Computed values

SrRh₂Si₂ (I4/mmm)
functional: r2SCAN
V/N: 18.0 Å³ per atom

IrAu4Zn5 (P2/m)
functional: r2SCAN
ρ_calc: 14.23 g cm⁻³
E_hull (compound itself excluded from the hull): 4 meV per atom
E_coh per atom: 3.04 eV per atom
electronic density of states at the Fermi level N(E_F): 0.24 per eV per atom

K₂ZnSiTe₄ (C2)
functional: DD-r²SCANH with spin-orbit coupling
calculated bandgap energy: 2.57 eV

RhBeAl (P-62m)
functional: r2SCAN
ρ_calc: 6.23 g cm⁻³
E_coh per atom: 4.83 eV per atom
electronic density of states at the Fermi level N(E_F): 0.302 per eV per atom

Cs₄NiO₅ (P-1)
functional: r²SCAN+U
ρ_calc: 4.55 g cm⁻³
E_hull (compound itself excluded from the hull): 42 meV per atom

YbCuAs (P6₃/mmc)
functional: r2SCAN
total magnetic moment per atom: 0.00 μ_B/atom

Tl₂CuBeF₆ (Cmcm)
functional: r2SCAN
formation energy from the elements: -2.39 eV per atom

Ti3Re3Si2B (P-62m), no spin
functional: r2SCAN
formation energy from the elements: -0.78 eV per atom

Mo2BrF5 (I41md)
functional: r²SCAN+U
formation energy from the elements: -2.43 eV per atom

ScNbFeB₂ (Cmmm)
functional: r2SCAN
transport spin polarization for the optimal current direction: 0.0 %
maximum altermagnetic spin splitting: 0.00 eV
average AM spin splitting: 0.000 eV
stabilization energy of the best altermagnetic state over the best non-altermagnetic state: -28.5 meV per magnetic atom

SrPb (P4/mmm)
functional: PBE
ρ_calc: 7.08 g cm⁻³
E_hull (compound itself excluded from the hull): 29 meV per atom
E_coh per atom: 2.80 eV per atom
electronic density of states at the Fermi level N(E_F): 0.41 per eV per atom

Rb₂PtH₂ (I4/mmm)
functional: r2SCAN
ρ_calc: 5.26 g cm⁻³
E_hull (compound itself excluded from the hull): 16 meV per atom
E_coh per atom: 2.73 eV per atom

CsHgSbSe₃ (Cmc2₁)
functional: r²SCAN+rVV10
calculated bandgap energy: 1.27 eV
experiment: CsHgSbSe3 (orthorhombic): band gap 1.65 eV

CdGaAlTe4 (I-4)
functional: HSE06
calculated minimum vertical gap between the valence and conduction bands: 2.12 eV

K₃Cr₄F₁₂ (R-3)
functional: r²SCAN+U+rVV10
ferromagnetic stabilization energy relative to the lowest competing magnetic order: 13 meV per magnetic atom

Li2Mg5Ni3O10 (C2/m)
functional: r2SCAN
remark: the magnetic order is undecided
highest magnetic moment on any atom: 1.59 Bohr magnetons
volume magnetization μ_0M: 0.26 T
modulus of the electron spin polarization P(E_F): 100 %
ferromagnetic stabilization energy relative to the lowest competing magnetic order: -0.3 meV per magnetic atom

LiEu₂Cd (I4/mmm)
functional: r2SCAN
formation energy from the elements: -0.18 eV per atom

TlAs₃O₈ (P-3)
functional: r²SCANh
V/N: 14.6 Å³ per atom

spinel CdFe2O4 (Fd-3m)
functional: PBEsol+DMFT at 600 K, paramagnetic
maximum instantaneous local moment along a single axis (DMFT): 4.75 Bohr magnetons
largest screened local moment along one axis from paramagnetic DMFT: 4.7 Bohr magnetons
DMFT band gap in the paramagnetic phase: 3.3 eV
experiment: band gap 2.3 eV (n-type)

V₂O₅ (Fdd2)
functional: r2SCAN
ρ_calc: 2.25 g cm⁻³
E_hull (compound itself excluded from the hull): 50 meV per atom
E_coh per atom: 5.79 eV per atom
experiment: V2O5 (Pmmn): density 3.36 g/cm³ (293 K); V2O5 (orthorhombic, Pmmn): cohesive energy 3802 kJ/mol (atomization energy at 0 K)

NiRuF₆ (R-3)
functional: r²SCAN+rVV10
V/N: 11.6 Å³ per atom

V₂SiS₄ (Pmna)
functional: r2SCAN
V/N: 16.2 Å³ per atom

Ba₃SbI₃ (Pm-3m)
functional: r²SCAN+rVV10
formation energy from the elements: -1.82 eV per atom

LuIrF₆ (R-3)
functional: PBE
formation energy from the elements: -2.62 eV per atom